At the LAK on r²SCAN geometries level, an In atom (bonded to 4 O and 1 H; to 5 O without the defect; 2.06 Å from the defect) at an O vacancy holding one H (charge +1; as H on metal; the missing O was bonded to 2 In and 2 Zn; nearest metals In at 1.9 Å, In at 2.4 Å, Zn at 2.8 Å, Zn at 2.8 Å and Zn at 3.0 Å) in InGaZnO4 (amorphous, quench rate = 270 K/ps) (remark: such values missed their lab check, which had only other elements; a learned potential made the glass) shows a ¹¹⁵In nuclear quadrupole coupling constant (C_Q) of 219 MHz.
At the rev-vdW-DF2 level, CH3CH(CH2)CH3 adsorbed on NiAl(110) exposing both Al and Ni atoms shows a net Bader charge of the adsorbate of -0.66 e, an adsorption-induced work function change at a coverage of one adsorbate per 0.94 nm² of -0.41 eV and a highest harmonic vibrational frequency of the adsorbate of 3000 cm-1.
According to HISS, V_O in amorphous In-Ga-Zn-O (In:Ga:Zn = 5:1:6 at. ratio) (remark: a learned potential made the glass; leaves out levels buried in the valence band; some of its traps are shallow in r2SCAN, and may ionise in a larger cell) has a site-to-site standard deviation of the filled Kohn-Sham defect level, q = 0 of 0.49 eV.
At the r²SCAN+rVV10 level, a 3-atom ruthenium cluster supported on monolayer PtSe2 in the 1T phase (adsorption only, no surface reaction) (remark: this method missed its lab check; rests on an intact structure that is metastable against reacting with the surface; the flat form isn't level) shows an energy of the heaped or upright form less the flat-lying form of 0.17 eV.